DFT results

Task: estimate the AM05 result for CoFe<sub>3</sub>Cu in P2/m, no. 10 (remark: doubtful: it includes the strain energy of another functional's geometry).
Answer: mixing enthalpy with respect to R-3m CoCu<sub>4</sub> and R-3m CoFe<sub>4</sub> 57.44 meV atom⁻¹